When interstitial Au in alpha-Al2O3 (space group R-3c) (in its lowest form at each charge) is calculated with DD-r2SCAN (remark: a doubtful state; not checked against measurements), the lowest eigenvalue of the elastic dipole tensor in charge state -1, with the Fermi level at the VBM (positive for lattice expansion) is 33.5 eV, the middle principal elastic dipole moment at charge -1, Fermi level at VBM (sign convention: positive expands the crystal) is 47.5 eV and the largest elastic dipole eigenvalue at charge -1, Fermi energy at the valence-band maximum (positive if the lattice expands) is 54.2 eV.